Computed values

r2SCAN+rVV10 run on ZrSiTe4 [#36] finished: electrons per atom (filled shells, Zr 4d) = 3.0, band centre from the valence band top (filled shells, Zr 4d) = -2.46 eV, electrons per atom (filled shells, Si 3p) = 2.5, electrons per atom (filled shells, Te 5s) = 1.8, band centre from the valence band top (filled shells, Te 5s) = -11.28 eV, electrons per atom (filled shells, Te 5p) = 4.2